Formula, Symmetry, System, Theory, Remark, Result
Ag3Cu, -, "(110) surface slab, thickness ≈ 8 Å, indexed as {100} in the underlying cubic cell", HSE06, doubtful, density of states within about 0.2 eV of the Fermi level 0.298 states/eV per atom
RhPt3In, Cmcm, "(001) surface, 3.9 Å film", PBEsol, -, density of states within about 0.2 eV of the Fermi level 1.164 states/eV per atom
TaWMoSe6, Cm, "nanosheet, 2-layer", HSE06+D3(BJ), -, density of states within about 0.2 eV of the Fermi level 0.329 states/eV per atom
Ti5NbAl6, Immm, "(001) surface, 5.9 Å film", PBEsol, -, density of states within about 0.2 eV of the Fermi level 1.026 states/eV per atom
Ni3AuBi8, R-3, "(0001) surface, 7.5 Å film", HISS, "doubtful: the cells may differ in a second way, such as a distortion that only some of them made, so their differences needn't come from the stated change", density of states within about 0.2 eV of the Fermi level 0.363 states/eV per atom
Zr4NiGa (100) surface, I422, 6.7 Å thick, r2SCAN+rVV10, -, density of states within about 0.2 eV of the Fermi level 0.936 states/eV per atom
Ti2MoAl, P4/mmm, "(110) surface, 6.8 Å film", r2SCAN, -, density of states within about 0.2 eV of the Fermi level 1.005 states/eV per atom
PdAuAg4, C2/m, -, r2SCAN+SOC, -, density of states within about 0.2 eV of the Fermi level 0.256 states/eV per atom
AuAg4In (100) surface, C2/m, 17.3 Å thick, r2SCAN+SOC, -, density of states within about 0.2 eV of the Fermi level 0.286 states/eV per atom
TiRuAgAl (100) surface, I-4m2, 5.6 Å thick, PBEsol, -, density of states within about 0.2 eV of the Fermi level 0.816 states/eV per atom
Mg2AuAg, -, "(110) film, about 9 Å thick", PBEsol, -, density of states within about 0.2 eV of the Fermi level 0.345 states/eV per atom
RhCu2 (0001) surface, P-3m1, 6.3 Å thick, HSE06, -, density of states within about 0.2 eV of the Fermi level 0.589 states/eV per atom
ZrBi, P4/nmm, "(100) surface, 11.9 Å film", PBEsol, -, density of states within about 0.2 eV of the Fermi level 0.672 states/eV per atom
ZrGa2Al, I-4m2, -, r2SCAN+SOC, -, density of states within about 0.2 eV of the Fermi level 0.273 states/eV per atom; mean Fermi velocity 7.526 10⁵ m/s
Mg3Y4Ru2, P2/m, "(110) surface, 6.8 Å film", r2SCAN, -, density of states within about 0.2 eV of the Fermi level 0.696 states/eV per atom
CoCuAl2 (110) surface, Fm-3m, 10.2 Å thick, PBEsol, -, density of states within about 0.2 eV of the Fermi level 0.611 states/eV per atom
CoNi3 (11-20) surface, R-3m, 3.7 Å thick, r2SCAN, -, density of states within about 0.2 eV of the Fermi level 0.998 states/eV per atom; spin polarisation near the Fermi level -70.53 %; largest spin moment on one atom 2.093 μB
TiTa2WN4, P3m1, "(11-20) surface, 4.3 Å film", HSE06, -, density of states within about 0.2 eV of the Fermi level 0.545 states/eV per atom
PdAuIn2, -, "(110) surface slab, about 12 Å thick, with silver in place of the outermost indium", r2SCAN, -, density of states within about 0.2 eV of the Fermi level 0.286 states/eV per atom
La3Ni4Si2, C2/m, -, LDA, -, density of states within about 0.2 eV of the Fermi level 0.783 states/eV per atom
SnCoGe (110) surface, F-43m, 6.2 Å thick, HSE06, -, density of states within about 0.2 eV of the Fermi level 0.416 states/eV per atom
La5AgZn4, P4/mmm, "(110) surface, 10.5 Å film", HSE12s, "doubtful: the cells may differ in a second way, such as a distortion that only some of them made, so their differences needn't come from the stated change", density of states within about 0.2 eV of the Fermi level 0.778 states/eV per atom
Fr3As (0001) surface, P63/mmc, 22.7 Å thick, PBEsol, -, density of states within about 0.2 eV of the Fermi level 0.637 states/eV per atom
NiCuAl (001) surface, Cmcm, 9.5 Å thick, HSE12s, -, density of states within about 0.2 eV of the Fermi level 0.309 states/eV per atom
Nb4N5, I4/m, "(110) surface, 4.8 Å film", HSE06, -, density of states within about 0.2 eV of the Fermi level 0.238 states/eV per atom
Hf2RuRh (110) surface, Fm-3m, 9.1 Å thick, r2SCAN, -, density of states within about 0.2 eV of the Fermi level 0.504 states/eV per atom
Fe2CoNi3, P-3m1, "(11-20) surface, 6.2 Å film", PBEsol, -, density of states within about 0.2 eV of the Fermi level 1.097 states/eV per atom; spin polarisation near the Fermi level -70.98 %; largest spin moment on one atom 2.973 μB
Ca8Rh, Fm-3m, -, HSE06, doubtful, density of states within about 0.2 eV of the Fermi level 0.607 states/eV per atom
TaSn2PtSe8, Pm, "nanosheet, 2-layer", r2SCAN+rVV10, -, density of states within about 0.2 eV of the Fermi level 0.229 states/eV per atom
Ca3PtAl3Sn2, P-62m, "(10-10) surface, 12.5 Å film", LDA, -, density of states within about 0.2 eV of the Fermi level 0.509 states/eV per atom
Rh4Ni3Ge (100) surface, I4/mmm, 3.8 Å thick, vdW-DF-C09, -, density of states within about 0.2 eV of the Fermi level 1.561 states/eV per atom; spin polarisation near the Fermi level -40.57 %; largest spin moment on one atom 0.827 μB
MgPtIn, -, "(110) surface slab, about 11 Å thick, with lead in place of the outermost indium", WC, -, density of states within about 0.2 eV of the Fermi level 0.479 states/eV per atom